Task: estimate the HSE06 on r2SCAN geometries result for a Zn atom (bonded to 4 O at 1.92 to 2.07 Å) in amorphous InGaZnO4 generated with a cooling rate of 270 K/ps (quenched sample no. 8, free of defects) (remark: such values missed their lab check; a learned potential made the glass; the sign means little, as η is near 1).
Answer: quadrupole coupling C_Q of ⁶⁷Zn 21.3 MHz